r²SCAN molecular dynamics predicts that one impact of a neutral 15 eV He atom on clean W(100) (incident along the normal, on a line that passes 1.21 Å from W at the top and 1.58 Å from W at the top, slab at 0 K) (remark: not checked against measurements; one trajectory, not a mean) has a KE of reflected He of 10.58 eV, a retained energy fraction of reflected He of 70.6 %, a polar emission angle of reflected helium, measured from the target normal of 10 degrees and a He scattering angle on reflection (0 = undeflected) of 170 degrees.